Compound & Case & Functional & Remark & d(F-Mo), mean for added F bonded to 2 Mo [Å] \\
\hline
monolayer MoS2, after adsorbing 8.6 F per nm² & 1.40 nm² cell & r2SCAN+rVV10 & a rebuilt layer, which a real surface needn't reach & 2.085 \\